According to transition-state theory on ωB97M-V//r2SCAN+rVV10, the reaction N-H* + Ru(EtCp)2 → N-Ru(EtCp)* + EtCpH (Ru(EtCp)2 = bis(ethylcyclopentadienyl)ruthenium) on a-Si3N4 surface at coverages of 4.3 nm⁻² for F and 4.3 nm⁻² for NH (supercell area 1.16 nm², p_gas = 10 Pa) (remark: r2SCAN+rVV10 missed its lab check on sticking probabilities; its edge-sharing tetrahedra may be unusually reactive; one patch of a glass that a learned potential made; the slab has a lower form) has a log10 of the reverse rate constant in s⁻¹ (250 °C) of 4.1.
At the optB88-vdW//r2SCAN+rVV10 level, ZrCl4 adsorbed on a full inhibitor layer of (dimethylamino)trimethylsilane (bound by SiMe3(NMe2) + H* → SiC3H9* + C2H7N; 2.5 per nm²), less one molecule per cell, on amorphous HfO2 film surface with an areal OH density of 6.7/nm² (surface cell area 1.19 nm²) (remark: not checked against measurements; one patch of a glass that a learned potential made) shows a molecular adsorption energy (negative if bound) of -2.10 eV.
According to optB88-vdW//r2SCAN+rVV10, the reaction Hf(MeCp)2Me2 → C14H19Hf* + H* (by C-H scission; Hf(MeCp)2Me2 = dimethylbis(methylcyclopentadienyl)hafnium) on bare Cu(111) slab (surface cell area 1.48 nm²) (remark: not checked against measurements) has a reaction energy (from the separated reactants to the adsorbed products) of -0.34 eV.
According to rev-vdW-DF2//r2SCAN+rVV10, the reaction [C6H5O]* + Ru(EtCp)2 → EtCp* + [C6H5O]Ru(EtCp) (Ru(EtCp)2 = bis(ethylcyclopentadienyl)ruthenium) at a full inhibitor layer of phenol (bound by phenol + OH* → C6H5O* + H2O; 4.1 per nm²), less one molecule per cell, on amorphous SiO2 film surface with an areal OH density of 4.1/nm² (surface cell area 1.45 nm²) (remark: not checked against measurements; from a constrained structure, not a true saddle; one patch of a glass that a learned potential made; the slab has a lower form) has a transition-state energy (relative to the separated reactants) of 3.80 eV and an activation barrier (from the adsorbed state) of 4.57 eV.
According to transition-state theory on rev-vdW-DF2//r2SCAN+rVV10, the reaction HfCp(NMe2)3 → C11H22HfN3* + H* (by C-H scission, on the surface's metal atoms; HfCp(NMe2)3 = (cyclopentadienyl)tris(dimethylamido)hafnium) on W(110) with a (2×1) overlayer of 0.5 ML O in threefold hollow sites (supercell area 1.13 nm², p_gas = 10 Pa) (remark: this method missed its lab check on sticking probabilities; crowded by its periodic images) has a Arrhenius activation energy of the reaction from the adsorbed state (250 °C) of 0.79 eV and a log10 of the reverse rate constant in s⁻¹ (250 °C) of 4.7.
According to transition-state theory on optB88-vdW//r2SCAN+rVV10, H2 adsorbed on a full inhibitor layer of aniline (bound by aniline + OH* → C6H6N* + H2O; 2.7 per nm²) on amorphous MoO3, OH coverage 4.1 nm⁻² (native MoOx model) (supercell area 1.46 nm², p_gas = 10 Pa) (remark: r2SCAN+rVV10 missed its lab check on layers' densities and losses; one patch of a glass that a learned potential made) has a log10 of the equilibrium fractional coverage by the intact molecule, ignoring reactions (250 °C) of -6.9.
At the RPBE//r2SCAN+rVV10 level, the reaction SiMe2(C2H4CF3)(NMe2) → SiMe2(C2H4CF3)* + NMe2* (SiMe2(C2H4CF3)(NMe2) = (dimethylamino)dimethyl(3,3,3-trifluoropropyl)silane) on pristine TiN(100) (surface cell area 1.16 nm²) (remark: not checked against measurements) shows a reaction energy (from the separated reactants to the adsorbed products) of 1.95 eV.
At the transition-state theory on r2SCAN+rVV10 level, the reaction CoCp(CO)2 → C7H4CoO2* + H* (by C-H scission; CoCp(CO)2 = dicarbonyl(cyclopentadienyl)cobalt) at a full inhibitor layer of acetic acid (bound by AcOH → C2H3O2* + ½ H2; 7.6 per nm²), less one molecule per cell, on bare Ru(0001) slab (supercell area 1.57 nm², p_gas = 10 Pa) (remark: not checked against measurements; the inhibitors move aside, over an unknown barrier; with estimated vibrations) shows a log10 of the prefactor of the reaction from the adsorbed state in s⁻¹ (250 °C) of 11.6.
At the transition-state theory on optB88-vdW//r2SCAN+rVV10 level, the reaction O-[C6H11]* + MoCl5 → O-MoCl4* + [C6H11]Cl* at a full inhibitor layer of 3-hexyne (bound by hexyne + H* → C6H11*; 2.8 per nm²), less one molecule per cell, on wurtzite CoO(0001) with 5.7 bridging OH per nm² (a model of native cobalt oxide) (supercell area 1.40 nm², p_gas = 10 Pa) (remark: not checked against measurements; an unconfirmed saddle; its electronic state is in doubt; this method nearly closes the oxide's gap; with estimated vibrations) shows a log10 of the rate constant of the reaction from the adsorbed state in s⁻¹ (400 °C) of -4.2.